## orthorhombic PmRu2CP [Cmcm, no. 63]
r2SCAN results
cell volume per atom: 15.0 A^3/atom

## paraelectric lithium niobate [R-3c, no. 167]
r2SCAN results
theoretical density: 4.62 g/cm³
crystal binding energy relative to isolated atoms: 6.07 eV per atom
expt.: LiNbO3 (R3c): density = 4700 kg/m³ (single crystal, trigonal 3m)

## RbB2F7 [Imm2]
r2SCAN results
high-frequency dielectric constant: 1.67

## tetragonal Na2SrTa2O7 [I4/mmm, no. 139]
r2SCAN results
theoretical density: 6.31 g/cm³
decomposition energy (negative if stable): 16 meV atom⁻¹
crystal binding energy relative to isolated atoms: 6.27 eV per atom

## tetragonal La3Th [I4/mmm, no. 139]
PBEsol results
heat of formation: 0.05 eV per atom

## KCd(CO3)F [P-6]
r2SCAN results
theoretical density: 3.78 g/cm³
crystal binding energy relative to isolated atoms: 4.64 eV per atom

## monoclinic BaGeP2S6 [P21, no. 4]
r²SCAN+rVV10 results
calculated band gap: 2.79 eV

## Cs2GeTeSe2 [C2/m]
r2SCAN results
theoretical density: 4.19 g/cm³
decomposition energy (negative if stable): 2 meV atom⁻¹
crystal binding energy relative to isolated atoms: 3.08 eV per atom

## ThSe [Fm-3m], at: X
r²SCAN, harmonic results
lowest zone-center optical phonon frequency from r2SCAN (imaginary modes shown as negative): 185 cm-1
frequency of the top phonon branch at Γ at the r2SCAN level, ignoring LO-TO splitting: 185 cm-1
lowest r2SCAN vibrational frequency among modes that double the unit cell (negative for an imaginary mode): -38 cm-1
softest unstable phonon frequency calculated with the r2SCAN functional (negative, or 0 if there is none): -38 cm-1
ω_max (r2SCAN): 191 cm-1
frequency of the softest phonon mode at X (r²SCAN meta-GGA, negative for an unstable mode): -38 cm-1

## monoclinic SbPO4 (antimony phosphate) [P21/m, no. 11]
HSE06 results
calculated band gap: 5.24 eV

## RbZn4AsP2 [P4/mmm]
HSE06 results
calculated minimum direct band gap: 0.96 eV
theoretical density: 4.61 g/cm³
decomposition energy (negative if stable): 11 meV atom⁻¹

## Na3PO4 [I-42m]
r2SCAN results
net magnetic moment μ: 0.00 μB per atom